Simulation summary

formula	space group	method	remark	result
Ni6SiAs	P4/mmm	HISS	doubtful: the average over energy may be far from the value at the Fermi level itself, and can even change the other way	density of states within about 0.2 eV of the Fermi level 0.267 states/eV per atom
4H-Ag	P6_3/mmc	DFT (PBEsol)	without LO-TO splitting	highest zone-center phonon frequency 180 cm⁻¹
SnZrBr6	R-3	HSEsol	-	volume 32 Å³ per atom
CdZn3SeS2Te	Cm	r2SCAN meta-GGA	-	volume 24 Å³ per atom